First-principles data

Crystal; Space group; Functional; Remark; Formation energy [eV per atom]
CrMo3C2N2; P-3m1; DFT (PBEsol); doubtful; -0.42
sodium lithium gallium hydride NaLiGaH2; I4mm; PET-OMat-S (machine-learned potential); -; -0.16